Calculated properties

PBEsol+DMFT predicts that Co_Pt (next to 6 Ag and 6 Pt) in Ag2Pt7 [P-31m, trigonal] (site fraction 1/21) has a highest long-lived on-site d-electron moment in the paramagnetic (PM) phase of 1.942 Bohr magnetons and a largest unscreened (instantaneous) d-shell local moment of 2.065 Bohr magnetons. DFT (LDA) gives Mo7Ti [R-3m, rhombohedral] a D(E) averaged from about 0.4 eV below to about 0.4 eV above EF of 0.536 states/eV per atom. HSE12 predicts that Sb_Se (14-fold site) in La4N2Se3 [C2/c, monoclinic] (site fraction 1/12) (remark: doubtful) has a calculated maximum bandgap in the neighbourhood of the Fermi energy of 0.978 eV. DFT-PBEsol gives the K2Ni3Se4(010) surface [Fddd, orthorhombic] (10.4 Å thick film) a work function of 3.99 eV. DFT-r2SCAN gives the Ba2O6SrTa(010) surface [C2/m, monoclinic] (9.1 Å thick film) a surface energy of 1.03 J m⁻². DFT-r2SCAN gives a neutral Zn vacancy (site 1 of 2) in MgCdZn2Te4 [Pm] (32-atom cell) a mean outward displacement of first-shell atoms from the defect site of -0.067 Å and a largest host-atom relaxation distance of 0.302 Å. BEEF-vdW predicts that AlGaLa [P6_3/mmc, hexagonal] has a D(E) averaged from about 0.4 eV below to about 0.4 eV above EF of 0.652 states/eV per atom. DFT-PBEsol gives Ge_Ti in hexagonal B2Ti (site fraction 1/8) a substitutional energy of 7.15 eV. DFT-HSE06 predicts that the CdSe5Sn4(100) surface [I4/m, tetragonal] (14.0 Å thick film) (remark: doubtful: it includes the strain energy of another functional's geometry) has a surface energy of 0.21 J m⁻². TM gives H_O (next to 2 Cu) in CuO3Sr2 [Immm, orthorhombic] (dopant: H, 3.7%) a D(E) averaged from about 0.4 eV below to about 0.4 eV above EF of 0.147 states/eV per atom. r²SCAN+rVV10 gives V_Ba^0 (13-fold site) in Ba5Bi2O2 [P4/mmm, tetragonal] (36-site supercell, all Δμ = 0 relative to the elemental phases) (remark: doubtful: it includes the strain energy of another functional's geometry) an E_f of 3.77 eV. PBEsol+DMFT gives a (010) thin film of GeMn2O4 (t ≈ 14 Å, outermost Mn atoms replaced with Zn) a highest long-lived on-site d-electron moment in the paramagnetic (PM) phase of 4.832 Bohr magnetons and a largest unscreened (instantaneous) d-shell local moment of 4.849 Bohr magnetons. DFT-PBEsol gives the Cs2Hg2SnTe4(010) surface [C2/m, monoclinic] (9.4 Å thick film) an ionization energy of 3.98 eV. DFT-r2SCAN gives Ca4CdCu3O8 [I4/mmm] a calculated band-gap energy of 0.00 eV. DFT-HSE06 gives the O3SrTi(11-20) surface [R-3, rhombohedral] (10.7 Å thick film) a calculated band-gap energy of 5.22 eV. As measured, bulk O3SrTi (perovskite, Pm-3m) has a band gap of 3.25 eV (indirect). DFT-r2SCAN predicts that the ordered Ga0.5Al0.5P(11-20) surface [R-3m, rhombohedral] (5.8 Å thick film) has an ionization energy of 5.14 eV. DFT-r2SCAN gives Cs2NaMnH6 [P-3m1] an a-axis lattice constant of 6.273 Å and a c-axis length of 5.558 Å. MACE-MPA-0 (machine-learned potential) gives MnS3Zr [P2_1/m, monoclinic] a bulk modulus of 82 GPa. PBEsol+DMFT predicts that As4Cu2Fe2Sr3 [P-3m1, trigonal] has a highest long-lived on-site d-electron moment in the paramagnetic (PM) phase of 2.598 Bohr magnetons and a largest unscreened (instantaneous) d-shell local moment of 2.799 Bohr magnetons. r²SCAN+SOC predicts that GePd5SiY2 [P4mm, tetragonal] has a D(E) averaged from about 0.4 eV below to about 0.4 eV above EF of 0.341 states/eV per atom and a mixing energy relative to Y2Pd5Si2 and Y2Pd5Ge2 in the P4/mmm structure of -1.645 meV atom⁻¹. DFT-r2SCAN gives Sc3Hf9Al22Ga2 [P1] (middle pair) a D(E) averaged from about 0.4 eV below to about 0.4 eV above EF of 0.329 states/eV per atom. DFT (LDA) gives the Mo5Sc(100) surface [Cmmm, orthorhombic] (11.1 Å thick film) a D(E) averaged from about 0.2 eV below to about 0.2 eV above EF of 0.843 states/eV per atom. DFT-HSE06 gives ordered CdS0.25Te0.75 [Pmn2_1, orthorhombic] a calculated maximum bandgap in the neighbourhood of the Fermi energy of 1.598 eV and a calculated E_gap (HOMO-LUMO) of 1.598 eV. PBEsol+SOC predicts that LaYMo2O8 [I-4m2] has a D(E) averaged from about 0.4 eV below to about 0.4 eV above EF of 0.529 states/eV per atom, a largest on-site spin moment of 0.716 Bohr magnetons and a maximum magnitude of the site-projected orbital moment of 0.095 Bohr magnetons.